Task: estimate the PBEsol result for a (010)-oriented surface of monoclinic CuF2 in P21/c, No. 14 (11.6 Å slab).
Answer: mean nearest-neighbour distance 1.900 Å, distance between the top and bottom atomic planes of the slab 11.31 Å and minimum interatomic distance 1.874 Å

Q: What does PBE+D3(BJ) give for a sheet of In3GaSe4 in Cm (1 layer)?
A: The mean nearest-neighbour distance is 2.589 Å, the height difference Δz between the highest and lowest atoms is 5.375 Å, the unit cell dimension a is 3.957 Å and the lattice parameter b is 6.867 Å.

Task: estimate the PBEsol result for a (10-10)-oriented surface of silver subfluoride (Ag2F) (12.7 Å slab).
Answer: mean nearest-neighbour distance 2.374 Å, distance between the top and bottom atomic planes of the slab 11.50 Å and minimum interatomic distance 2.324 Å

Q: What does PBEsol give for a (100)-oriented surface of IrCu2Al3 in Cmmm, No. 65 (8.4 Å slab)?
A: The mean nearest-neighbour distance is 2.535 Å, the distance between the top and bottom atomic planes of the slab is 6.573 Å and the minimum interatomic distance is 2.476 Å.

Q: What does PBEsol give for a (11-20)-oriented surface of AgAl in P-6m2, No. 187 (7.3 Å slab)?
A: The mean nearest-neighbour distance is 2.682 Å, the distance between the top and bottom atomic planes of the slab is 5.689 Å and the minimum interatomic distance is 2.654 Å.

Task: estimate the PBE result for a (11-20)-oriented surface of In2Al3P2As3 in R3m, No. 160 (8.2 Å slab).
Answer: mean nearest-neighbour distance 2.449 Å, distance between the top and bottom atomic planes of the slab 7.223 Å and minimum interatomic distance 2.345 Å

Q: What does PBEsol give for the (10-10) surface of ZrTa2C3 in P-3m1 (11.0 Å film)?
A: The mean nearest-neighbour distance is 2.116 Å, the distance between the top and bottom atomic planes of the slab is 9.783 Å and the minimum interatomic distance is 1.999 Å.

Q: What does PBE give for the (001) surface of B20 CoGe in P213 (9.3 Å film)?
A: The mean nearest-neighbour distance is 2.366 Å, the distance between the top and bottom atomic planes of the slab is 7.903 Å and the minimum interatomic distance is 2.325 Å.

Task: estimate the LDA result for a thin (110)-oriented layer of CsCl (roughly 8 Å in thickness, outermost Cs sites occupied by Ag).
Answer: mean nearest-neighbour distance 2.972 Å, height difference Δz between the highest and lowest atoms 5.042 Å and distance from a substituted site to the nearest host atom in the film 2.736 Å

Q: What does PBE+D3(BJ) give for a sheet of Sb2SeTe2 in R3m (2 layers)?
A: The mean nearest-neighbour distance is 2.946 Å, the height difference Δz between the highest and lowest atoms is 17.03 Å and the average layer-to-layer distance is 9.783 Å.

Task: estimate the r²SCAN result for a (11-20)-oriented surface of CuPt-ordered In2PAs (8.4 Å slab).
Answer: mean nearest-neighbour distance 2.556 Å, distance between the top and bottom atomic planes of the slab 7.076 Å and minimum interatomic distance 2.522 Å

Q: What does PBEsol give for the (110) surface of Cs2SiF6 in Fm-3m (6.3 Å film)?
A: The mean nearest-neighbour distance is 2.011 Å, the distance between the top and bottom atomic planes of the slab is 5.326 Å and the minimum interatomic distance is 1.699 Å.